bare RuAl(110), C atom (in C4H11NSi; bonded to 3 H and C; C-C 1.51 Å) of reacted SiH3(NEt2) (split into C4H11NSi (on Al and Ru) and 2 × H (on Ru)), coverage 1.00 per nm² by r2SCAN+rVV10 (remark: other products may be lower) => shortest bond length C-H 1.09 Å, longest bond length C-H 1.13 Å, height above the adsorbate-free surface's top heavy atom 3.0 Å
α-Al2O3 (0001) (hydroxylated, bridging OH: 15.3 nm⁻²), C atom (in C9H24HfN3; bonded to 3 H and N; one of 3 alike) of the adsorbed product of the step O-H* + Hf(NEtMe)4 → O-Hf(NEtMe)3* + HNEtMe, surface coverage 0.73 nm⁻² by r2SCAN+rVV10 (remark: the product may have lower forms) => shortest bond length C-H 1.09 Å, longest bond length C-H 1.10 Å, bond length C-N 1.44 Å, height above the adsorbate-free surface's top heavy atom 2.8 Å